Simulation summary

formula, method, remark, result, experiment
fcc Al(111) on top of trigonal SiO2(01-11), r2SCAN+rVV10 with HSE06 band edges, this method failed a lab check: a barrier's change between two metals on one substrate, n-type Schottky barrier 3.83 eV; p-type Schottky barrier 4.03 eV, "Al on SiO2 (amorphous): Schottky barrier for electrons 3.2 eV (film, metal Fermi level to oxide conduction band edge)"
ZrNI/WSSe heterobilayer, r2SCAN+rVV10 with HSE06 band edges, this method failed a lab check: barrier for holes, VBO (WSSe − ZrNI) 0.167 eV, -
"bcc Na(110)/cubic YH2(111), coincidence cell 3", r2SCAN+rVV10, -, work of separation W_sep 0.539 J/m²; shortest distance across the interface 2.39 angstrom; ΔΦ (Na relative to YH2) -0.0246 eV, -
cubic GeTe(100) deposited on rock-salt NiO(100), r2SCAN+rVV10 with HSE06 band edges, -, VBO (GeTe − NiO) 1.49 eV; CBO (GeTe − NiO) -2.86 eV, -
tetragonal WSi2(101)/hexagonal MoTe2(0001), r2SCAN+rVV10, this method failed a lab check: work of separation, work of separation W_sep 0.304 J/m², -
monoclinic Te2O5(100) deposited on orthorhombic PbCl2(001), r2SCAN+rVV10 with HSE06 band edges, -, VBO (Te2O5 − PbCl2) -2.25 eV; CBO (Te2O5 − PbCl2) -3.17 eV, -
Ti3Ir gate electrode on ZrO2, r2SCAN with HSE06 band edges, a learned potential made the glass; doubtful, p-type Schottky barrier 4.20 eV, -
P-6m2 WN(10-10) on P-4m2 CdZnTe2(001) [zincblende (100)], r2SCAN+rVV10 with HSE06 band edges, this method failed a lab check: a barrier's change between two metals on one substrate, n-type Schottky barrier 1.65 eV; p-type Schottky barrier -0.124 eV, -